{"compound": "amorphous GaZnO_x (Ga/Zn = 5/1)", "system": "Ga atom (neighbours O at 1.82, 1.84 and 1.95 Å; H at 1.55 Å; nearest metal Ga at 3.12 Å; 1.55 Å from the defect) at an O vacancy holding one H (charge +1; as H on metal; the missing O was bonded to 3 Ga; nearest metals Ga at 1.8 Å, Ga at 2.1 Å, Ga at 2.9 Å, Ga at 3.1 Å and Ga at 3.7 Å)", "method": "r2SCAN ΔSCF", "remark": "not checked against measurements; a learned potential made the glass; includes a lasting rearrangement of the glass; without the cell's charged background, about 0.2 eV higher per unit of positive charge", "gallium 2p core-level binding energy minus its mean value in the film without defects [eV]": -0.19}
{"compound": "a-InGaZnO4 obtained at a quenching rate of 3 K ps⁻¹", "system": "metal atom (of those within 4 Å) whose 1s level changes most at interstitial H (charge +1)", "method": "HSE06 ΔSCF on r2SCAN geometries", "remark": "not checked against measurements; a learned potential made the glass; without the cell's charged background, about 0.2 eV higher per unit of positive charge; some sites include a lasting rearrangement of the glass", "Ga 2p BE shift vs. the defect-free film's Ga mean (average of 8 Ga sites) [eV]": 0.04, "lowest Ga 2p binding energy shift among 8 Ga sites with respect to the Ga average in the defect-free film [eV]": -0.58, "Ga 2p core-level binding energy shift relative to the Ga average in the defect-free film (maximum over 8 sites where the atom is Ga) [eV]": 0.53, "In 3d BE shift vs. the defect-free film's In mean (average of 18 In sites) [eV]": 0.20, "lowest In 3d binding energy shift among 18 In sites with respect to the In average in the defect-free film [eV]": -0.19, "In 3d core-level binding energy shift relative to the In average in the defect-free film (maximum over 18 sites where the atom is In) [eV]": 0.69}
{"compound": "polar-oriented GaN with Si3N4 overlayers", "system": "Ga atom (bonded to 3 N at 1.97 to 2.07 Å and 1 Ga at 2.76 Å; 1.8 Å from the defect's centre; 4.1 Å into the GaN from the interface at the N face (000-1) of GaN) at an N vacancy (charge -1; 3.3 Å into the GaN from the interface at the N face (000-1) of GaN) in a stack", "method": "HSE06 ΔSCF", "remark": "atoms' shifts narrowly missed their lab check; one small model of the interface", "Ga 2p CLS vs. the same atom with the defect absent [eV]": -0.73}
{"compound": "amorphous In-Ga-Zn oxide (In:Ga:Zn = 1:4:1)", "system": "Ga atom (with a share of the trapped electrons; neighbours O at 1.95, 2.01, 2.03 and 2.07 Å; nearest metal Ga at 2.54 Å; 1.68 Å from the defect) at an O vacancy (charge 0; the missing O was bonded to 2 Ga; nearest metals Ga at 1.7 Å, Ga at 1.7 Å, Zn at 2.7 Å, Ga at 2.9 Å and Zn at 3.1 Å)", "method": "HSE06 ΔSCF on r2SCAN geometries", "remark": "not checked against measurements; a learned potential made the glass", "gallium 2p core-level binding energy minus its mean value in the film without defects [eV]": -0.29}
{"compound": "amorphous Ga-Zn oxide (Ga:Zn = 2:1)", "system": "Ga atom (neighbours O at 1.88, 1.93, 1.96 and 2.00 Å; H at 1.72 and 1.91 Å; nearest metal Zn at 2.97 Å; 1.7 Å from the defect) at an O vacancy holding two H (charge 0; as two H on metals; the missing O was bonded to 2 Ga and 1 Zn; nearest metals Ga at 1.7 Å, Zn at 1.8 Å, Ga at 2.1 Å, Ga at 3.0 Å and Ga at 3.3 Å)", "method": "HSE06 ΔSCF on r2SCAN geometries", "remark": "not checked against measurements; a learned potential made the glass", "gallium 2p core-level binding energy minus its mean value in the film without defects [eV]": -0.26}
{"compound": "amorphous oxide with a metal composition of In:Ga:Zn = 1:2:1", "system": "Ga atom (neighbours O at 1.84, 1.89 and 1.91 Å; H at 1.55 Å; nearest metal Zn at 2.95 Å; 1.55 Å from the defect) at an O vacancy holding one H (charge +1; as H on metal; the missing O was bonded to 1 In and 2 Ga; nearest metals Ga at 1.8 Å, Ga at 2.2 Å, In at 3.3 Å, In at 3.4 Å and Ga at 3.5 Å)", "method": "r2SCAN ΔSCF", "remark": "not checked against measurements; a learned potential made the glass; without the cell's charged background, about 0.2 eV higher per unit of positive charge", "gallium 2p core-level binding energy minus its mean value in the film without defects [eV]": -0.12}
{"compound": "amorphous Ga2O3", "system": "Ga atom (with a share of the trapped electrons; neighbours O at 1.89, 2.03, 2.04 and 2.10 Å; nearest metal Ga at 2.42 Å; 3.63 Å from the defect) at an O vacancy holding one H (charge -1; as H on metal; the missing O was bonded to 3 Ga; nearest metals Ga at 1.9 Å, Ga at 2.0 Å, Ga at 2.2 Å, Ga at 3.0 Å and Ga at 3.2 Å)", "method": "r2SCAN ΔSCF", "remark": "not checked against measurements; a learned potential made the glass; metals trap two of the electrons; without the cell's charged background, about 0.2 eV higher per unit of positive charge", "gallium 2p core-level binding energy minus its mean value in the film without defects [eV]": -1.10}
{"compound": "amorphous InGaO_x (In/Ga = 1/2)", "system": "Ga atom (neighbours O at 1.81, 1.84, 1.86 and 1.90 Å; nearest metal In at 2.93 Å; 1.99 Å from the defect) at an O vacancy (charge +2; the missing O was bonded to 1 In and 2 Ga; nearest metals Ga at 1.7 Å, Ga at 2.0 Å, In at 2.5 Å, Ga at 3.0 Å and Ga at 3.0 Å)", "method": "r2SCAN ΔSCF", "remark": "not checked against measurements; a learned potential made the glass; without the cell's charged background, about 0.2 eV higher per unit of positive charge", "gallium 2p core-level binding energy minus its mean value in the film without defects [eV]": 0.16}
{"compound": "polar-oriented GaN with SiO2 overlayers", "system": "Ga atom (bonded to 3 N at 1.93 to 1.94 Å; 1.9 Å from the defect's centre; 3.4 Å into the GaN from the interface at the Ga face (0001) of GaN) at an N vacancy (charge +1; 3.9 Å into the GaN from the interface at the Ga face (0001) of GaN) in a stack", "method": "PBEsol ΔSCF on HSE06 geometries", "remark": "atoms' shifts narrowly missed their lab check; one small model of the interface", "Ga 2p BE shift (reference: mean line position inside defect-free GaN) [eV]": 0.40, "initial-state component of the Ga 2p binding-energy shift, referenced to the average peak position inside the pristine GaN [eV]": 0.79, "Ga 2p core-level shift due to final-state screening, measured from the interior average of the GaN with the defect absent [eV]": -0.39}
{"compound": "amorphous oxide with a metal composition of In:Ga:Zn = 2:3:1", "system": "Ga atom (neighbours O at 1.82, 1.83, 1.84 and 1.88 Å; nearest metal Ga at 3.04 Å; 2.37 Å from the defect) at interstitial H (charge +1; as a hydroxyl; nearest metals Ga at 2.4 Å, In at 2.5 Å, Ga at 2.5 Å, Ga at 2.8 Å and Ga at 3.0 Å)", "method": "LAK ΔSCF on r2SCAN geometries", "remark": "not checked against measurements; a learned potential made the glass; includes a lasting rearrangement of the glass; without the cell's charged background, about 0.2 eV higher per unit of positive charge", "gallium 2p core-level binding energy minus its mean value in the film without defects [eV]": 0.16}
{"compound": "amorphous InGaO_x (In/Ga = 3/1)", "system": "Ga atom (with a share of the trapped electrons; neighbours O at 1.85, 1.88 and 1.95 Å; nearest metal In at 2.96 Å; 3.04 Å from the defect) at interstitial H (charge -1; as a hydroxyl; nearest metals Ga at 2.3 Å, In at 2.6 Å, In at 2.8 Å, Ga at 3.0 Å and In at 3.3 Å)", "method": "LAK ΔSCF on r2SCAN geometries", "remark": "not checked against measurements; a learned potential made the glass; the structure isn't a minimum in HSE06; it may ionize in a larger cell; metals trap two of the electrons, and in HSE06 such forms are almost never as stable as charge +1; includes a lasting rearrangement of the glass; without the cell's charged background, about 0.2 eV higher per unit of positive charge", "gallium 2p core-level binding energy minus its mean value in the film without defects [eV]": -0.93}
{"compound": "corundum (Al2O3)", "system": "gallium–carbon complex (Ga_Al–C_O), charge +2, atom: Ga with 5 O at 1.92 to 2.12 Å and 1 C at 1.98 Å, part of the defect", "method": "HSE06 ΔSCF on r2SCAN geometries", "remark": "such values missed their lab check, which had only other elements", "Ga 2p core-level shift with respect to Ga_Al in the 0 charge state [eV]": 0.24}
{"compound": "GaAs", "system": "mercury substituting for gallium, charge -1, atom: Ga with 4 As at 2.41 to 2.46 Å, 4.0 Å from the defect", "method": "r2SCAN ΔSCF", "remark": "such values missed their lab check, which had only other elements; one k-point can split like atoms by about 0.3 eV", "Ga 2p core-electron binding energy shift (ΔCEBE) relative to the pristine lattice [eV]": -0.29, "initial-state component of the gallium 2p XPS chemical shift, referenced to the defect-free host [eV]": -0.28, "final-state contribution to the Ga 2p core-level shift relative to the perfect crystal [eV]": -0.01}
{"compound": "HfO2 on (0001) GaN", "system": "Ga atom (bonded to 4 N at 1.90 to 1.98 Å; 1.9 Å from the defect's centre; 1.6 Å into the GaN from the interface at the N face (000-1) of GaN) at an N dangling bond (backed by three Ga) (charge -1; 0.9 Å into the GaN from the interface at the N face (000-1) of GaN) in a stack", "method": "r2SCAN ΔSCF on HSE06 geometries", "remark": "atoms' shifts narrowly missed their lab check; one small model of the interface", "Ga 2p CLS vs. the same atom with the defect absent [eV]": -0.71}
{"compound": "amorphous oxide with a metal composition of In:Ga:Zn = 1:3:6", "system": "nearest metal to an H on metal at interstitial H (charge -1)", "method": "r2SCAN ΔSCF", "remark": "not checked against measurements; a learned potential made the glass; without the cell's charged background, about 0.2 eV higher per unit of positive charge; some sites include a lasting rearrangement of the glass; most sites probably have a lower form", "Ga 2p BE shift vs. the defect-free film's Ga mean (average of 8 Ga sites) [eV]": -0.21, "lowest Ga 2p binding energy shift among 8 Ga sites with respect to the Ga average in the defect-free film [eV]": -0.49, "Ga 2p core-level binding energy shift relative to the Ga average in the defect-free film (maximum over 8 sites where the atom is Ga) [eV]": 0.19, "Zn 2p BE shift vs. the defect-free film's Zn mean (average of 23 Zn sites) [eV]": 0.11, "lowest Zn 2p binding energy shift among 23 Zn sites with respect to the Zn average in the defect-free film [eV]": -0.30, "Zn 2p core-level binding energy shift relative to the Zn average in the defect-free film (maximum over 23 sites where the atom is Zn) [eV]": 0.74}
{"compound": "amorphous InGaO_x (In/Ga = 1/5)", "system": "Ga atom (neighbours O at 1.81, 1.89 and 1.89 Å; H at 1.59 Å; nearest metal Ga at 3.12 Å; 1.59 Å from the defect) at an O vacancy holding one H (charge +1; as H on metal; the missing O was bonded to 3 Ga; nearest metals Ga at 1.8 Å, Ga at 1.9 Å, Ga at 2.2 Å, Ga at 3.6 Å and Ga at 3.8 Å)", "method": "LAK ΔSCF on r2SCAN geometries", "remark": "not checked against measurements; a learned potential made the glass; without the cell's charged background, about 0.2 eV higher per unit of positive charge", "gallium 2p core-level binding energy minus its mean value in the film without defects [eV]": 0.24}
{"compound": "CuAu-I ordered In0.5Ga0.5As", "system": "ruthenium substituting for gallium, In and Ga in alternate (001) planes (the real alloy is mostly random), charge +1, atom: Ga with 4 As at 2.47 to 2.53 Å, 4.1 Å from the defect", "method": "r2SCAN ΔSCF", "remark": "such values missed their lab check, which had only other elements; one k-point can split like atoms by about 0.3 eV", "Ga 2p core-electron binding energy shift (ΔCEBE) relative to the pristine lattice [eV]": 0.12, "initial-state component of the gallium 2p XPS chemical shift, referenced to the defect-free host [eV]": 0.17, "final-state contribution to the Ga 2p core-level shift relative to the perfect crystal [eV]": -0.05}
{"compound": "amorphous In-Ga-Zn oxide (In:Ga:Zn = 3:2:1)", "system": "Ga atom (neighbours O at 1.81, 1.83, 1.87 and 1.99 Å; nearest metal In at 3.04 Å), defect-free, quenched sample 3", "method": "HSE06 ΔSCF on r2SCAN geometries", "remark": "not checked against measurements; a learned potential made the glass", "gallium 2p core-level binding energy minus its mean value in the film without defects [eV]": 0.31}
{"compound": "amorphous Ga-Zn oxide (Ga:Zn = 1:2)", "system": "Ga atom (neighbours O at 1.86, 1.87, 1.87 and 1.92 Å; nearest metal Zn at 2.83 Å), defect-free, quenched sample 4", "method": "r2SCAN ΔSCF", "remark": "not checked against measurements; a learned potential made the glass", "gallium 2p core-level binding energy minus its mean value in the film without defects [eV]": 0.47}
{"compound": "amorphous GaZnO_x (Ga/Zn = 1/1)", "system": "nearest metal to an H on metal at an O vacancy holding one H (charge +1)", "method": "LAK ΔSCF on r2SCAN geometries", "remark": "not checked against measurements; a learned potential made the glass; without the cell's charged background, about 0.2 eV higher per unit of positive charge", "Ga 2p BE shift vs. the defect-free film's Ga mean (average of 14 Ga sites) [eV]": 0.24, "lowest Ga 2p binding energy shift among 14 Ga sites with respect to the Ga average in the defect-free film [eV]": -0.18, "Ga 2p core-level binding energy shift relative to the Ga average in the defect-free film (maximum over 14 sites where the atom is Ga) [eV]": 0.56}
{"compound": "amorphous InGaO_x (In/Ga = 1/1)", "system": "Ga atom (neighbours O at 1.81, 1.83, 1.83 and 1.84 Å; nearest metal Ga at 3.10 Å; 2.43 Å from the defect) at interstitial H (charge +1; as a hydroxyl; nearest metals Ga at 2.4 Å, Ga at 2.5 Å, In at 2.6 Å, In at 2.6 Å and In at 2.7 Å)", "method": "LAK ΔSCF on r2SCAN geometries", "remark": "not checked against measurements; a learned potential made the glass; without the cell's charged background, about 0.2 eV higher per unit of positive charge", "gallium 2p core-level binding energy minus its mean value in the film without defects [eV]": 0.19}
{"compound": "amorphous Al2O3 film on a β-Ga2O3(-201) substrate", "system": "Ga atom (bonded to 1 H at 1.57 Å and 3 O at 1.88 to 1.93 Å; bonded to the added H; 0.2 Å into the β-Ga2O3 from the interface) at interstitial H (charge -1; 1.1 Å into the amorphous Al2O3 from the interface) in a stack", "method": "HSE06 ΔSCF", "remark": "atoms' shifts narrowly missed their lab check; one small model of the interface; the glass has partly ordered", "Ga 2p CLS vs. the same atom with the defect absent [eV]": -1.29}
{"compound": "amorphous SiO2 on amorphous InGaZnO4", "system": "Ga atom (bonded to 4 O at 1.81 to 1.91 Å; 3.8 Å from the defect's centre; 2.8 Å into the amorphous InGaZnO4 from the interface) at interstitial O (charge +2; 6.2 Å into the amorphous InGaZnO4 from the interface) in a stack", "method": "HSE06 ΔSCF", "remark": "atoms' shifts narrowly missed their lab check; one small model of the interface; includes a wider rearrangement of the stack; an unsure alignment; atoms move off their sites", "Ga 2p binding energy shift relative to the average inside the defect-free amorphous InGaZnO4 [eV]": 0.27}
{"compound": "GaN", "system": "copper substituting for gallium, charge -2, atom: Ga with 4 N at 1.88 to 1.98 Å, 3.2 Å from the defect", "method": "HSE06 ΔSCF on r2SCAN geometries", "remark": "such values missed their lab check, which had only other elements", "Ga 2p core-electron binding energy shift (ΔCEBE) relative to the pristine lattice [eV]": -1.00}